We ran transition-state theory on ωB97M-V//r2SCAN+rVV10 on MoO2Cl2 adsorbed on a full inhibitor layer of chlorotrimethylsilane (bound by SiMe3Cl + H* → SiC3H9* + HCl; 2.7 per nm²) on amorphous Al2O3 with 7.2 OH per nm² (1.11 nm² cell) (remark: not checked against measurements; one patch of a glass that a learned potential made; the slab has a lower form; with estimated vibrations) and found that its log10 of the molecular desorption rate constant in s⁻¹ at 250 °C is 12.3.
We ran DFT (r2SCAN) on the deformation-type (intrinsic) stacking fault on (111) in a random fcc Al<sub>0.833</sub>Ag<sub>0.167</sub> alloy (in the absence of segregation) (remark: this method missed its lab check) and found that its areal fault energy is 186 mJ/m².
When the reaction Ru(tmm)(CO)3* → Ru(CO)3* + tmm* on Ru(0001) precovered with 3.1 tmm per nm² (1.59 nm² cell, tmm: trimethylenemethane) is calculated with harmonic transition-state theory on rev-vdW-DF2 (remark: this method missed its lab check on clean surfaces' barriers; only an estimate, as no saddle converged; may be too fast, as any rise to the separated fragments isn't counted), the log10(k<sub>1</sub>/s⁻¹), forward step, T = 200 °C is -14.0, the log10(k<sub>1</sub>/s⁻¹), forward step, T = 300 °C is -10.0, the log10(k<sub>1</sub>/s⁻¹), forward step, T = 400 °C is -7.2 and the log10(s<sub>r</sub>) at 300 °C, with s<sub>r</sub> the reactive sticking coefficient without blocking by the layer is -23.3.
We ran r2SCAN+rVV10 on the reaction Hf(NMe2)4 → C8H23HfN4* + H* (by C-H scission; Hf(NMe2)4 = tetrakis(dimethylamido)hafnium) at a full inhibitor layer of thiophene (bound by thiophene → C4H3S* + ½ H2; 4.7 per nm²), less one molecule per cell, on bare Cu(111) surface (in-plane cell area 1.48 nm²) and found that its net Bader charge of the reacting Cu atom at the TS is 0.07 e, its net Bader charge of the reacting C atom at the TS is 0.53 e and its net Bader charge of the reacting H atom at the TS is -0.23 e.
When the reaction BOBr(g) + e⁻ → BO⁻(g) + Br(g) is calculated with ωB97M-V//ωB97X-D3(BJ) (remark: not checked against measurements), the reaction threshold energy from thermochemistry at 0 K is 1.76 eV.
We ran ωB97M-V//ωB97X-D3(BJ) on gaseous GaH(OMe)2 (name: hydridodimethoxogallium) (remark: not checked against measurements) and found that its first vertical ionization energy is 10.01 eV, its adiabatic ionization potential with rearrangement of the cation is 8.82 eV, its adiabatic electron affinity EA_ad is 0.36 eV and its vertical detachment energy of the anion is 1.52 eV.
We ran CCSD(T)//ωB97X-D3(BJ) on ion-pair production in the gas phase (e + C<sub>4</sub>H<sub>2</sub> → CHCCC⁺ + H⁻ + e) (parent molecule: butadiyne) (remark: not checked against measurements) and found that its reaction threshold energy from thermochemistry at 0 K is 15.12 eV.
When the reaction HF(g) → HF(surface, split or whole) on rearranged form of amorphous Ta2O5 with OH, after adsorbing 1.6 HF per nm² (1.27 nm² cell) is calculated with rev-vdW-DF2//r2SCAN+rVV10 (remark: not checked against measurements; one patch of a glass that a learned potential made), the integral reaction energy at this coverage, averaged from zero coverage is -1.32 eV and the average reaction energy from 0.8 per nm² to this coverage is -1.44 eV.
When wurtzite AlN with Mg on 16.7% of the cation sites and Zr on 16.7% of the cation sites ((0001) film at -1% biaxial strain, one quasi-random Al32Mg8Zr8N48 cell) is calculated with DFT (r2SCAN) (remark: the same calculation in r2SCAN+rVV10 missed its lab check), the ε<sub>∞</sub> perpendicular to c is 4.90 and the ε<sub>∞</sub> parallel to c is 5.11.
We ran DFT (r2SCAN) on an O atom (bonded to 2 In and 1 Ga; 3.46 Å from the defect) at interstitial H (charge +1; as a hydroxyl; nearest metals In at 2.6 Å, In at 2.6 Å, In at 3.0 Å, Ga at 3.0 Å and Zn at 3.3 Å) in amorphous InGaZnO4 of low density (4.75 g/cm³) (remark: such values missed their lab check; a learned potential made the glass) and found that its NQCC C_Q for ¹⁷O is 5.80 MHz and its EFG tensor asymmetry is 0.11.
When gaseous ReF6⁻ (triplet, anion of: rhenium hexafluoride) is calculated with ωB97X-D3(BJ), the zero point energy (ZPE) is 0.350 eV, the harmonic wavenumber of the lowest-frequency vibration is 139 1/cm and the highest harmonic vibrational frequency is 700 1/cm.
When the (10-12) surface of NbSi2 in P6422 (outer planes as cut: NbSi/Nb/NbSi/Si at depths of 0.0/0.5/0.9/1.3 Å) is calculated with r2SCAN+rVV10//rev-vdW-DF2 (remark: not checked against measurements), the specific surface energy (at mid-range chemical potentials) is 3.1 J/m^2.